Relaxed structures from a DFT study of Ag at the Σ7 (321)[-111] symmetric tilt grain boundary in fcc Rh

They can include metastable forms and reference structures, such as a clean host or a free molecule. Learned potentials proposed many of the starting structures, and made any amorphous part.

A slab (1 Ag and 143 Rh atoms, net moment 10.5 μB), relaxed in r2SCAN with the first 24 atoms held:
144
Lattice="8.7772 -4.1051 0 2.1943 8.2103 0 0 0 36.84" pbc="T T F"
Rh 3.808 -0.15 16.514
Rh 1.614 3.955 16.514
Rh 8.196 3.955 16.514
Rh 6.025 -1.67 17.04
Rh 3.83 2.435 17.04
Rh 10.413 2.435 17.04
Rh 8.342 -2.913 17.57
Rh 6.148 1.192 17.57
Rh 3.953 5.297 17.57
Rh 1.571 -0.426 17.893
Rh 8.153 -0.427 17.893
Rh 5.959 3.678 17.893
Rh 4.862 -0.426 18.942
Rh 2.667 3.678 18.942
Rh 9.25 3.678 18.942
Rh 2.856 1.192 19.265
Rh 9.439 1.192 19.265
Rh 7.245 5.297 19.265
Rh 9.316 -1.67 19.795
Rh 7.122 2.435 19.795
Rh 4.927 6.54 19.795
Rh 0.517 -0.15 20.321
Rh 7.099 -0.15 20.321
Rh 4.905 3.955 20.321
Rh 1.697 0.467 6.493
Rh 8.28 0.466 6.493
Rh 6.086 4.572 6.493
Rh 3.847 -1.026 6.952
Rh 1.653 3.08 6.952
Rh 8.236 3.08 6.952
Rh 6.038 -2.503 7.415
Rh 3.844 1.602 7.415
Rh 1.649 5.707 7.415
Rh 6.043 0.14 7.869
Rh 3.848 4.245 7.869
Rh 10.431 4.245 7.869
Rh 8.214 -1.349 8.345
Rh 6.02 2.756 8.345
Rh 3.826 6.862 8.345
Rh 1.636 1.313 8.911
Rh 8.219 1.313 8.911
Rh 6.025 5.418 8.911
Rh 3.85 -0.137 9.418
Rh 1.655 3.968 9.418
Rh 8.238 3.968 9.418
Rh 6.048 -1.598 9.922
Rh 3.854 2.507 9.922
Rh 10.436 2.507 9.922
Rh 8.238 -3.061 10.416
Rh 6.044 1.044 10.416
Rh 3.849 5.149 10.416
Rh 1.643 -0.428 10.939
Rh 8.225 -0.428 10.939
Rh 6.031 3.677 10.939
Rh 1.642 2.211 11.424
Rh 8.225 2.211 11.424
Rh 6.031 6.316 11.424
Rh 3.842 0.738 11.919
Rh 1.648 4.844 11.919
Rh 8.231 4.844 11.919
Rh 6.029 -0.746 12.454
Rh 3.835 3.359 12.454
Rh 10.418 3.359 12.454
Rh 8.235 -2.212 12.944
Rh 6.04 1.893 12.944
Rh 3.846 5.998 12.944
Rh 1.652 0.436 13.453
Rh 8.235 0.436 13.453
Rh 6.041 4.541 13.453
Rh 3.846 -1.023 13.973
Rh 1.652 3.082 13.973
Rh 8.235 3.082 13.973
Rh 6.038 -2.489 14.482
Rh 3.843 1.617 14.482
Rh 1.649 5.722 14.482
Rh 6.024 0.14 15.004
Rh 3.83 4.245 15.004
Rh 10.412 4.246 15.004
Rh 8.221 -1.332 15.466
Rh 6.027 2.772 15.466
Rh 3.832 6.878 15.466
Rh 1.653 1.333 15.987
Rh 8.236 1.332 15.987
Rh 6.041 5.438 15.987
Rh 7.139 -2.773 20.848
Rh 4.944 1.333 20.848
Rh 2.75 5.438 20.849
Rh 4.928 -1.332 21.369
Rh 2.736 2.773 21.37
Rh 9.32 2.773 21.369
Rh 2.731 0.14 21.834
Rh 9.315 0.14 21.83
Rh 7.121 4.247 21.831
Rh 0.552 1.615 22.352
Rh 7.134 1.618 22.351
Rh 4.941 5.723 22.355
Rh 7.138 -1.023 22.859
Rh 4.943 3.083 22.863
Rh 2.749 7.183 22.874
Rh 4.943 0.438 23.381
Rh 2.749 4.54 23.383
Rh 9.33 4.541 23.381
Rh 4.941 -2.211 23.891
Rh 2.748 1.895 23.89
Rh 9.328 1.891 23.888
Rh 2.738 -0.739 24.39
Rh 9.322 -0.743 24.381
Rh 7.124 3.36 24.381
Rh 0.549 0.741 24.916
Rh 7.13 0.741 24.91
Rh 4.939 4.847 24.917
Rh 7.128 -1.896 25.402
Rh 4.933 2.216 25.414
Rh 2.739 6.316 25.412
Rh 4.939 -0.425 25.896
Rh 2.742 3.683 25.903
Rh 9.322 3.675 25.893
Rh 2.752 1.04 26.419
Rh 9.335 1.046 26.42
Rh 7.14 5.149 26.416
Rh 9.34 -1.591 26.903
Rh 7.149 2.507 26.914
Rh 4.946 6.611 26.921
Rh 0.56 -0.139 27.416
Rh 7.123 -0.147 27.406
Rh 4.941 3.978 27.43
Rh 7.127 -2.796 27.916
Rh 4.924 1.313 27.923
Rh 2.728 5.416 27.951
Rh 4.92 -1.35 28.48
Rh 2.741 2.769 28.465
Rh 9.324 2.758 28.481
Rh 9.299 0.128 28.922
Rh 2.754 0.14 28.976
Rh 7.146 4.253 28.97
Rh 0.562 1.626 29.41
Rh 7.142 1.596 29.417
Rh 4.945 5.704 29.422
Rh 7.126 -1.03 29.881
Rh 5.01 3.057 29.865
Rh 2.762 7.253 29.873
Rh 4.99 0.46 30.337
Rh 9.378 4.585 30.337
Ag 2.714 4.519 30.616

A slab (1 Ag and 144 Rh atoms, net moment 11.6 μB), relaxed in r2SCAN with the first 24 atoms held:
145
Lattice="8.7772 -4.1051 0 2.1943 8.2103 0 0 0 36.84" pbc="T T F"
Rh 3.808 -0.15 16.514
Rh 1.614 3.955 16.514
Rh 8.196 3.955 16.514
Rh 6.025 -1.67 17.04
Rh 3.83 2.435 17.04
Rh 10.413 2.435 17.04
Rh 8.342 -2.913 17.57
Rh 6.148 1.192 17.57
Rh 3.953 5.297 17.57
Rh 1.571 -0.426 17.893
Rh 8.153 -0.427 17.893
Rh 5.959 3.678 17.893
Rh 4.862 -0.426 18.942
Rh 2.667 3.678 18.942
Rh 9.25 3.678 18.942
Rh 2.856 1.192 19.265
Rh 9.439 1.192 19.265
Rh 7.245 5.297 19.265
Rh 9.316 -1.67 19.795
Rh 7.122 2.435 19.795
Rh 4.927 6.54 19.795
Rh 0.517 -0.15 20.321
Rh 7.099 -0.15 20.321
Rh 4.905 3.955 20.321
Rh 1.697 0.467 6.492
Rh 8.28 0.466 6.492
Rh 6.085 4.572 6.492
Rh 3.847 -1.026 6.951
Rh 1.652 3.08 6.951
Rh 8.235 3.08 6.951
Rh 6.038 -2.503 7.415
Rh 3.844 1.602 7.415
Rh 1.649 5.707 7.415
Rh 6.043 0.14 7.869
Rh 3.848 4.245 7.869
Rh 10.431 4.245 7.869
Rh 8.214 -1.349 8.345
Rh 6.02 2.756 8.345
Rh 3.826 6.862 8.345
Rh 1.636 1.313 8.911
Rh 8.219 1.313 8.911
Rh 6.024 5.418 8.911
Rh 3.849 -0.137 9.418
Rh 1.655 3.968 9.418
Rh 8.238 3.968 9.418
Rh 6.048 -1.598 9.922
Rh 3.853 2.507 9.922
Rh 10.436 2.507 9.922
Rh 8.238 -3.061 10.416
Rh 6.044 1.044 10.416
Rh 3.849 5.149 10.416
Rh 1.642 -0.428 10.939
Rh 8.225 -0.428 10.939
Rh 6.031 3.677 10.939
Rh 1.642 2.211 11.424
Rh 8.225 2.211 11.424
Rh 6.031 6.316 11.424
Rh 3.842 0.738 11.919
Rh 1.648 4.844 11.919
Rh 8.231 4.844 11.919
Rh 6.029 -0.746 12.454
Rh 3.835 3.359 12.454
Rh 10.418 3.359 12.454
Rh 8.234 -2.213 12.944
Rh 6.04 1.893 12.944
Rh 3.846 5.998 12.944
Rh 1.652 0.436 13.453
Rh 8.235 0.436 13.453
Rh 6.04 4.541 13.453
Rh 3.846 -1.023 13.973
Rh 1.652 3.082 13.972
Rh 8.235 3.082 13.973
Rh 6.038 -2.489 14.482
Rh 3.843 1.616 14.482
Rh 1.649 5.722 14.482
Rh 6.024 0.14 15.004
Rh 3.83 4.246 15.004
Rh 10.412 4.245 15.004
Rh 8.221 -1.333 15.466
Rh 6.026 2.773 15.466
Rh 3.833 6.878 15.466
Rh 1.653 1.333 15.987
Rh 8.236 1.332 15.987
Rh 6.041 5.438 15.987
Rh 7.138 -2.772 20.846
Rh 4.944 1.333 20.848
Rh 2.75 5.438 20.849
Rh 4.93 -1.332 21.368
Rh 2.735 2.772 21.369
Rh 9.318 2.772 21.37
Rh 2.732 0.14 21.831
Rh 9.315 0.14 21.834
Rh 7.122 4.245 21.833
Rh 0.551 1.614 22.354
Rh 7.134 1.615 22.354
Rh 4.941 5.721 22.354
Rh 7.137 -1.025 22.866
Rh 4.943 3.082 22.863
Rh 2.749 7.185 22.862
Rh 4.943 0.436 23.383
Rh 2.75 4.54 23.383
Rh 9.332 4.541 23.383
Rh 4.943 -2.212 23.891
Rh 2.748 1.893 23.89
Rh 9.333 1.894 23.889
Rh 2.737 -0.747 24.381
Rh 9.321 -0.746 24.381
Rh 7.127 3.361 24.38
Rh 0.551 0.736 24.91
Rh 7.134 0.739 24.917
Rh 4.939 4.844 24.917
Rh 7.128 -1.894 25.407
Rh 4.932 2.212 25.41
Rh 2.739 6.314 25.417
Rh 4.932 -0.427 25.897
Rh 2.739 3.678 25.899
Rh 9.322 3.676 25.903
Rh 2.749 1.042 26.415
Rh 9.336 1.041 26.419
Rh 7.14 5.151 26.423
Rh 9.341 -1.597 26.915
Rh 7.14 2.508 26.912
Rh 4.95 6.613 26.914
Rh 0.56 -0.134 27.417
Rh 7.14 -0.135 27.422
Rh 4.947 3.969 27.418
Rh 7.121 -2.781 27.923
Rh 4.929 1.314 27.921
Rh 2.736 5.416 27.935
Rh 9.309 2.78 28.444
Rh 4.925 -1.345 28.489
Rh 2.731 2.752 28.493
Rh 2.749 0.141 28.967
Rh 9.333 0.116 28.96
Rh 7.141 4.255 28.967
Rh 0.547 1.592 29.424
Rh 7.114 1.609 29.434
Rh 4.94 5.713 29.423
Rh 7.137 -1.025 29.895
Rh 4.95 3.079 29.882
Rh 2.768 7.195 29.903
Rh 4.977 0.463 30.343
Rh 2.822 4.548 30.352
Rh 9.362 4.588 30.361
Ag 9.314 1.878 31.104

A slab (1 Ag and 143 Rh atoms, net moment 12 μB), relaxed in r2SCAN with the first 24 atoms held:
144
Lattice="8.7772 -4.1051 0 2.1943 8.2103 0 0 0 36.84" pbc="T T F"
Rh 3.808 -0.15 16.514
Rh 1.614 3.955 16.514
Rh 8.196 3.955 16.514
Rh 6.025 -1.67 17.04
Rh 3.83 2.435 17.04
Rh 10.413 2.435 17.04
Rh 8.342 -2.913 17.57
Rh 6.148 1.192 17.57
Rh 3.953 5.297 17.57
Rh 1.571 -0.426 17.893
Rh 8.153 -0.427 17.893
Rh 5.959 3.678 17.893
Rh 4.862 -0.426 18.942
Rh 2.667 3.678 18.942
Rh 9.25 3.678 18.942
Rh 2.856 1.192 19.265
Rh 9.439 1.192 19.265
Rh 7.245 5.297 19.265
Rh 9.316 -1.67 19.795
Rh 7.122 2.435 19.795
Rh 4.927 6.54 19.795
Rh 0.517 -0.15 20.321
Rh 7.099 -0.15 20.321
Rh 4.905 3.955 20.321
Rh 1.694 0.468 6.493
Rh 8.276 0.468 6.493
Rh 6.082 4.573 6.492
Rh 3.843 -1.024 6.951
Rh 1.649 3.081 6.951
Rh 8.232 3.081 6.951
Rh 6.034 -2.502 7.415
Rh 3.84 1.603 7.415
Rh 1.646 5.709 7.415
Rh 6.039 0.141 7.869
Rh 3.845 4.246 7.868
Rh 10.428 4.246 7.869
Rh 8.211 -1.348 8.345
Rh 6.017 2.757 8.345
Rh 3.822 6.863 8.345
Rh 1.633 1.314 8.911
Rh 8.216 1.314 8.911
Rh 6.021 5.419 8.911
Rh 3.846 -0.136 9.418
Rh 1.652 3.969 9.418
Rh 8.235 3.969 9.418
Rh 6.045 -1.597 9.922
Rh 3.85 2.508 9.922
Rh 10.433 2.508 9.922
Rh 8.235 -3.06 10.416
Rh 6.041 1.045 10.416
Rh 3.846 5.15 10.416
Rh 1.64 -0.427 10.938
Rh 8.222 -0.427 10.938
Rh 6.028 3.678 10.938
Rh 1.64 2.212 11.424
Rh 8.223 2.212 11.424
Rh 6.028 6.317 11.424
Rh 3.84 0.739 11.919
Rh 1.646 4.844 11.919
Rh 8.229 4.844 11.919
Rh 6.027 -0.745 12.453
Rh 3.833 3.36 12.453
Rh 10.415 3.36 12.453
Rh 8.233 -2.212 12.944
Rh 6.038 1.893 12.944
Rh 3.844 5.998 12.944
Rh 1.65 0.436 13.453
Rh 8.233 0.436 13.453
Rh 6.039 4.541 13.453
Rh 3.845 -1.022 13.973
Rh 1.651 3.083 13.972
Rh 8.233 3.083 13.973
Rh 6.036 -2.488 14.482
Rh 3.842 1.617 14.482
Rh 1.648 5.722 14.482
Rh 6.023 0.141 15.003
Rh 3.829 4.246 15.004
Rh 10.412 4.246 15.004
Rh 8.22 -1.332 15.466
Rh 6.026 2.773 15.466
Rh 3.832 6.878 15.466
Rh 1.652 1.333 15.987
Rh 8.235 1.332 15.987
Rh 6.041 5.438 15.987
Rh 7.139 -2.772 20.848
Rh 4.944 1.334 20.847
Rh 2.75 5.437 20.848
Rh 4.929 -1.331 21.368
Rh 2.733 2.774 21.37
Rh 9.318 2.772 21.368
Rh 2.733 0.142 21.833
Rh 9.315 0.14 21.832
Rh 7.121 4.247 21.829
Rh 0.549 1.613 22.363
Rh 7.135 1.617 22.35
Rh 4.939 5.723 22.351
Rh 7.136 -1.022 22.86
Rh 4.943 3.083 22.86
Rh 2.747 7.186 22.863
Rh 4.943 0.439 23.381
Rh 2.748 4.544 23.382
Rh 9.328 4.54 23.38
Rh 4.941 -2.211 23.889
Rh 2.75 1.901 23.898
Rh 9.333 1.896 23.895
Rh 2.736 -0.747 24.379
Rh 9.319 -0.739 24.382
Rh 7.124 3.361 24.376
Rh 0.552 0.738 24.91
Rh 7.135 0.738 24.909
Rh 4.935 4.846 24.913
Rh 7.127 -1.896 25.407
Rh 4.943 2.214 25.411
Rh 2.741 6.315 25.421
Rh 4.934 -0.431 25.891
Rh 2.736 3.675 25.899
Rh 9.325 3.68 25.896
Rh 2.75 1.038 26.414
Rh 9.34 1.055 26.424
Rh 7.137 5.147 26.412
Rh 9.338 -1.602 26.903
Rh 7.136 2.507 26.91
Rh 4.942 6.613 26.922
Rh 0.558 -0.144 27.446
Rh 7.147 -0.134 27.406
Rh 4.94 3.971 27.414
Rh 7.126 -2.792 27.917
Rh 4.934 1.303 27.913
Rh 2.732 5.434 27.953
Rh 4.918 -1.349 28.483
Rh 2.724 2.738 28.473
Rh 9.301 2.779 28.468
Rh 2.77 0.145 28.938
Rh 9.349 0.149 28.955
Rh 7.127 4.248 28.968
Rh 0.523 1.647 29.41
Rh 7.143 1.6 29.416
Rh 4.955 5.69 29.416
Rh 7.132 -0.998 29.877
Rh 4.956 3.058 29.877
Ag 2.728 7.203 30.211
Rh 4.991 0.466 30.342
Rh 2.829 4.448 30.344
Rh 9.242 4.689 30.359

A slab (1 Ag and 143 Rh atoms, net moment 13 μB), relaxed in r2SCAN with the first 24 atoms held:
144
Lattice="8.7772 -4.1051 0 2.1943 8.2103 0 0 0 36.84" pbc="T T F"
Rh 3.808 -0.15 16.514
Rh 1.614 3.955 16.514
Rh 8.196 3.955 16.514
Rh 6.025 -1.67 17.04
Rh 3.83 2.435 17.04
Rh 10.413 2.435 17.04
Rh 8.342 -2.913 17.57
Rh 6.148 1.192 17.57
Rh 3.953 5.297 17.57
Rh 1.571 -0.426 17.893
Rh 8.153 -0.427 17.893
Rh 5.959 3.678 17.893
Rh 4.862 -0.426 18.942
Rh 2.667 3.678 18.942
Rh 9.25 3.678 18.942
Rh 2.856 1.192 19.265
Rh 9.439 1.192 19.265
Rh 7.245 5.297 19.265
Rh 9.316 -1.67 19.795
Rh 7.122 2.435 19.795
Rh 4.927 6.54 19.795
Rh 0.517 -0.15 20.321
Rh 7.099 -0.15 20.321
Rh 4.905 3.955 20.321
Rh 1.697 0.466 6.492
Rh 8.28 0.466 6.492
Rh 6.085 4.572 6.492
Rh 3.847 -1.026 6.951
Rh 1.652 3.079 6.951
Rh 8.235 3.079 6.951
Rh 6.038 -2.503 7.415
Rh 3.843 1.602 7.415
Rh 1.649 5.707 7.415
Rh 6.043 0.14 7.869
Rh 3.848 4.245 7.868
Rh 10.431 4.245 7.869
Rh 8.214 -1.349 8.345
Rh 6.02 2.756 8.345
Rh 3.826 6.861 8.345
Rh 1.636 1.312 8.911
Rh 8.219 1.313 8.911
Rh 6.025 5.418 8.911
Rh 3.85 -0.137 9.418
Rh 1.655 3.968 9.418
Rh 8.238 3.968 9.418
Rh 6.048 -1.598 9.922
Rh 3.853 2.507 9.922
Rh 10.436 2.507 9.922
Rh 8.238 -3.061 10.416
Rh 6.044 1.044 10.416
Rh 3.849 5.149 10.416
Rh 1.643 -0.428 10.939
Rh 8.225 -0.428 10.939
Rh 6.031 3.677 10.939
Rh 1.642 2.211 11.424
Rh 8.225 2.211 11.424
Rh 6.031 6.316 11.424
Rh 3.842 0.738 11.919
Rh 1.648 4.843 11.919
Rh 8.231 4.843 11.919
Rh 6.029 -0.746 12.454
Rh 3.835 3.359 12.453
Rh 10.418 3.359 12.454
Rh 8.235 -2.213 12.945
Rh 6.04 1.893 12.944
Rh 3.846 5.998 12.944
Rh 1.652 0.436 13.453
Rh 8.235 0.436 13.453
Rh 6.04 4.541 13.453
Rh 3.846 -1.023 13.973
Rh 1.652 3.082 13.972
Rh 8.235 3.082 13.973
Rh 6.037 -2.489 14.482
Rh 3.843 1.617 14.482
Rh 1.649 5.721 14.482
Rh 6.024 0.14 15.004
Rh 3.829 4.245 15.004
Rh 10.412 4.245 15.004
Rh 8.221 -1.333 15.466
Rh 6.027 2.773 15.466
Rh 3.832 6.878 15.466
Rh 1.653 1.333 15.987
Rh 8.236 1.332 15.987
Rh 6.041 5.438 15.987
Rh 7.138 -2.772 20.847
Rh 4.943 1.335 20.849
Rh 2.75 5.439 20.849
Rh 4.928 -1.331 21.368
Rh 2.736 2.777 21.371
Rh 9.318 2.774 21.368
Rh 2.731 0.143 21.831
Rh 9.316 0.139 21.84
Rh 7.121 4.246 21.83
Rh 0.551 1.617 22.353
Rh 7.132 1.616 22.352
Rh 4.941 5.723 22.352
Rh 7.134 -1.023 22.859
Rh 4.942 3.084 22.863
Rh 2.748 7.191 22.861
Rh 4.941 0.436 23.381
Rh 9.333 4.545 23.384
Rh 2.752 4.551 23.389
Rh 4.943 -2.212 23.89
Rh 2.747 1.896 23.89
Rh 9.33 1.897 23.889
Rh 2.736 -0.744 24.379
Rh 9.321 -0.742 24.379
Rh 7.127 3.357 24.377
Rh 0.551 0.742 24.923
Rh 7.133 0.735 24.914
Rh 4.95 4.844 24.916
Rh 7.131 -1.893 25.411
Rh 4.933 2.207 25.408
Rh 2.74 6.314 25.407
Rh 4.933 -0.434 25.895
Rh 2.735 3.675 25.894
Rh 9.325 3.684 25.893
Rh 2.743 1.044 26.421
Rh 9.334 1.04 26.411
Rh 7.133 5.139 26.42
Rh 9.332 -1.617 26.946
Rh 7.144 2.505 26.91
Rh 4.944 6.614 26.91
Rh 0.556 -0.115 27.441
Rh 7.147 -0.145 27.419
Rh 4.941 3.968 27.416
Rh 7.138 -2.794 27.925
Rh 4.934 1.304 27.92
Rh 2.729 5.428 27.913
Rh 2.763 2.771 28.443
Rh 4.918 -1.359 28.49
Rh 9.309 2.772 28.47
Rh 2.77 0.12 28.941
Rh 9.322 0.17 28.95
Rh 7.132 4.243 28.974
Rh 7.14 1.601 29.422
Rh 4.928 5.713 29.418
Rh 7.116 -1.039 29.893
Rh 4.944 3.072 29.887
Rh 2.708 7.176 29.895
Ag 0.783 1.734 29.986
Rh 4.992 0.469 30.345
Rh 2.782 4.559 30.326
Rh 9.372 4.59 30.32

A slab (1 Ag and 143 Rh atoms, net moment 2.1 μB), relaxed in r2SCAN with the first 24 atoms held:
144
Lattice="8.7772 -4.1051 0 2.1943 8.2103 0 0 0 36.84" pbc="T T F"
Rh 3.808 -0.15 16.514
Rh 1.614 3.955 16.514
Rh 8.196 3.955 16.514
Rh 6.025 -1.67 17.04
Rh 3.83 2.435 17.04
Rh 10.413 2.435 17.04
Rh 8.342 -2.913 17.57
Rh 6.148 1.192 17.57
Rh 3.953 5.297 17.57
Rh 1.571 -0.426 17.893
Rh 8.153 -0.427 17.893
Rh 5.959 3.678 17.893
Rh 4.862 -0.426 18.942
Rh 2.667 3.678 18.942
Rh 9.25 3.678 18.942
Rh 2.856 1.192 19.265
Rh 9.439 1.192 19.265
Rh 7.245 5.297 19.265
Rh 9.316 -1.67 19.795
Rh 7.122 2.435 19.795
Rh 4.927 6.54 19.795
Rh 0.517 -0.15 20.321
Rh 7.099 -0.15 20.321
Rh 4.905 3.955 20.321
Rh 1.697 0.467 6.493
Rh 8.28 0.466 6.493
Rh 6.086 4.572 6.493
Rh 3.847 -1.026 6.952
Rh 1.653 3.08 6.952
Rh 8.236 3.08 6.952
Rh 6.038 -2.503 7.415
Rh 3.844 1.602 7.415
Rh 1.649 5.707 7.415
Rh 6.043 0.14 7.869
Rh 3.848 4.245 7.869
Rh 10.431 4.245 7.869
Rh 8.214 -1.349 8.345
Rh 6.02 2.756 8.345
Rh 3.826 6.862 8.345
Rh 1.636 1.313 8.911
Rh 8.219 1.313 8.911
Rh 6.025 5.418 8.911
Rh 3.85 -0.137 9.418
Rh 1.655 3.968 9.418
Rh 8.238 3.968 9.418
Rh 6.048 -1.598 9.922
Rh 3.854 2.507 9.922
Rh 10.436 2.507 9.922
Rh 8.238 -3.061 10.416
Rh 6.044 1.044 10.416
Rh 3.849 5.149 10.416
Rh 1.643 -0.428 10.939
Rh 8.225 -0.428 10.939
Rh 6.031 3.677 10.939
Rh 1.642 2.211 11.424
Rh 8.225 2.211 11.424
Rh 6.031 6.316 11.424
Rh 3.842 0.738 11.919
Rh 1.648 4.844 11.919
Rh 8.231 4.844 11.919
Rh 6.029 -0.746 12.454
Rh 3.835 3.359 12.454
Rh 10.418 3.359 12.454
Rh 8.235 -2.212 12.944
Rh 6.04 1.893 12.944
Rh 3.846 5.998 12.944
Rh 1.652 0.436 13.453
Rh 8.235 0.436 13.453
Rh 6.041 4.541 13.453
Rh 3.846 -1.023 13.973
Rh 1.652 3.082 13.973
Rh 8.235 3.082 13.973
Rh 6.038 -2.489 14.482
Rh 3.843 1.617 14.482
Rh 1.649 5.722 14.482
Rh 6.024 0.14 15.004
Rh 3.83 4.245 15.004
Rh 10.412 4.246 15.004
Rh 8.221 -1.332 15.466
Rh 6.027 2.772 15.466
Rh 3.832 6.878 15.466
Rh 1.653 1.333 15.987
Rh 8.236 1.332 15.987
Rh 6.041 5.438 15.987
Rh 7.139 -2.773 20.848
Rh 4.944 1.333 20.848
Rh 2.75 5.438 20.849
Rh 4.928 -1.332 21.369
Rh 2.736 2.773 21.37
Rh 9.32 2.773 21.369
Rh 2.731 0.14 21.834
Rh 9.315 0.14 21.83
Rh 7.121 4.247 21.831
Rh 0.552 1.615 22.352
Rh 7.134 1.618 22.351
Rh 4.941 5.723 22.355
Rh 7.138 -1.023 22.859
Rh 4.943 3.083 22.863
Rh 2.749 7.183 22.874
Rh 4.943 0.438 23.381
Rh 2.749 4.54 23.383
Rh 9.33 4.541 23.381
Rh 4.941 -2.211 23.891
Rh 2.748 1.895 23.89
Rh 9.328 1.891 23.888
Rh 2.738 -0.739 24.39
Rh 9.322 -0.743 24.381
Rh 7.124 3.36 24.381
Rh 0.549 0.741 24.916
Rh 7.13 0.741 24.91
Rh 4.939 4.847 24.917
Rh 7.128 -1.896 25.402
Rh 4.933 2.216 25.414
Rh 2.739 6.316 25.412
Rh 4.939 -0.425 25.896
Rh 2.742 3.683 25.903
Rh 9.322 3.675 25.893
Rh 2.752 1.04 26.419
Rh 9.335 1.046 26.42
Rh 7.14 5.149 26.416
Rh 9.34 -1.591 26.903
Rh 7.149 2.507 26.914
Rh 4.946 6.611 26.921
Rh 0.56 -0.139 27.416
Rh 7.123 -0.147 27.406
Rh 4.941 3.978 27.43
Rh 7.127 -2.796 27.916
Rh 4.924 1.313 27.923
Rh 2.728 5.416 27.951
Rh 4.92 -1.35 28.48
Rh 2.741 2.769 28.465
Rh 9.324 2.758 28.481
Rh 9.299 0.128 28.922
Rh 2.754 0.14 28.976
Rh 7.146 4.253 28.97
Rh 0.562 1.626 29.41
Rh 7.142 1.596 29.417
Rh 4.945 5.704 29.422
Rh 7.126 -1.03 29.881
Rh 5.01 3.057 29.865
Rh 2.762 7.253 29.873
Rh 4.99 0.46 30.337
Rh 9.378 4.585 30.337
Ag 2.714 4.519 30.616

A slab (1 Ag and 144 Rh atoms, net moment 1.1 μB), relaxed in r2SCAN with the first 24 atoms held:
145
Lattice="8.7772 -4.1051 0 2.1943 8.2103 0 0 0 36.84" pbc="T T F"
Rh 3.808 -0.15 16.514
Rh 1.614 3.955 16.514
Rh 8.196 3.955 16.514
Rh 6.025 -1.67 17.04
Rh 3.83 2.435 17.04
Rh 10.413 2.435 17.04
Rh 8.342 -2.913 17.57
Rh 6.148 1.192 17.57
Rh 3.953 5.297 17.57
Rh 1.571 -0.426 17.893
Rh 8.153 -0.427 17.893
Rh 5.959 3.678 17.893
Rh 4.862 -0.426 18.942
Rh 2.667 3.678 18.942
Rh 9.25 3.678 18.942
Rh 2.856 1.192 19.265
Rh 9.439 1.192 19.265
Rh 7.245 5.297 19.265
Rh 9.316 -1.67 19.795
Rh 7.122 2.435 19.795
Rh 4.927 6.54 19.795
Rh 0.517 -0.15 20.321
Rh 7.099 -0.15 20.321
Rh 4.905 3.955 20.321
Rh 1.697 0.467 6.492
Rh 8.28 0.466 6.492
Rh 6.085 4.572 6.492
Rh 3.847 -1.026 6.951
Rh 1.652 3.08 6.951
Rh 8.235 3.08 6.951
Rh 6.038 -2.503 7.415
Rh 3.844 1.602 7.415
Rh 1.649 5.707 7.415
Rh 6.043 0.14 7.869
Rh 3.848 4.245 7.869
Rh 10.431 4.245 7.869
Rh 8.214 -1.349 8.345
Rh 6.02 2.756 8.345
Rh 3.826 6.862 8.345
Rh 1.636 1.313 8.911
Rh 8.219 1.313 8.911
Rh 6.024 5.418 8.911
Rh 3.849 -0.137 9.418
Rh 1.655 3.968 9.418
Rh 8.238 3.968 9.418
Rh 6.048 -1.598 9.922
Rh 3.853 2.507 9.922
Rh 10.436 2.507 9.922
Rh 8.238 -3.061 10.416
Rh 6.044 1.044 10.416
Rh 3.849 5.149 10.416
Rh 1.642 -0.428 10.939
Rh 8.225 -0.428 10.939
Rh 6.031 3.677 10.939
Rh 1.642 2.211 11.424
Rh 8.225 2.211 11.424
Rh 6.031 6.316 11.424
Rh 3.842 0.738 11.919
Rh 1.648 4.844 11.919
Rh 8.231 4.844 11.919
Rh 6.029 -0.746 12.454
Rh 3.835 3.359 12.454
Rh 10.418 3.359 12.454
Rh 8.234 -2.213 12.944
Rh 6.04 1.893 12.944
Rh 3.846 5.998 12.944
Rh 1.652 0.436 13.453
Rh 8.235 0.436 13.453
Rh 6.04 4.541 13.453
Rh 3.846 -1.023 13.973
Rh 1.652 3.082 13.972
Rh 8.235 3.082 13.973
Rh 6.038 -2.489 14.482
Rh 3.843 1.616 14.482
Rh 1.649 5.722 14.482
Rh 6.024 0.14 15.004
Rh 3.83 4.246 15.004
Rh 10.412 4.245 15.004
Rh 8.221 -1.333 15.466
Rh 6.026 2.773 15.466
Rh 3.833 6.878 15.466
Rh 1.653 1.333 15.987
Rh 8.236 1.332 15.987
Rh 6.041 5.438 15.987
Rh 7.138 -2.772 20.846
Rh 4.944 1.333 20.848
Rh 2.75 5.438 20.849
Rh 4.93 -1.332 21.368
Rh 2.735 2.772 21.369
Rh 9.318 2.772 21.37
Rh 2.732 0.14 21.831
Rh 9.315 0.14 21.834
Rh 7.122 4.245 21.833
Rh 0.551 1.614 22.354
Rh 7.134 1.615 22.354
Rh 4.941 5.721 22.354
Rh 7.137 -1.025 22.866
Rh 4.943 3.082 22.863
Rh 2.749 7.185 22.862
Rh 4.943 0.436 23.383
Rh 2.75 4.54 23.383
Rh 9.332 4.541 23.383
Rh 4.943 -2.212 23.891
Rh 2.748 1.893 23.89
Rh 9.333 1.894 23.889
Rh 2.737 -0.747 24.381
Rh 9.321 -0.746 24.381
Rh 7.127 3.361 24.38
Rh 0.551 0.736 24.91
Rh 7.134 0.739 24.917
Rh 4.939 4.844 24.917
Rh 7.128 -1.894 25.407
Rh 4.932 2.212 25.41
Rh 2.739 6.314 25.417
Rh 4.932 -0.427 25.897
Rh 2.739 3.678 25.899
Rh 9.322 3.676 25.903
Rh 2.749 1.042 26.415
Rh 9.336 1.041 26.419
Rh 7.14 5.151 26.423
Rh 9.341 -1.597 26.915
Rh 7.14 2.508 26.912
Rh 4.95 6.613 26.914
Rh 0.56 -0.134 27.417
Rh 7.14 -0.135 27.422
Rh 4.947 3.969 27.418
Rh 7.121 -2.781 27.923
Rh 4.929 1.314 27.921
Rh 2.736 5.416 27.935
Rh 9.309 2.78 28.444
Rh 4.925 -1.345 28.489
Rh 2.731 2.752 28.493
Rh 2.749 0.141 28.967
Rh 9.333 0.116 28.96
Rh 7.141 4.255 28.967
Rh 0.547 1.592 29.424
Rh 7.114 1.609 29.434
Rh 4.94 5.713 29.423
Rh 7.137 -1.025 29.895
Rh 4.95 3.079 29.882
Rh 2.768 7.195 29.903
Rh 4.977 0.463 30.343
Rh 2.822 4.548 30.352
Rh 9.362 4.588 30.361
Ag 9.314 1.878 31.104
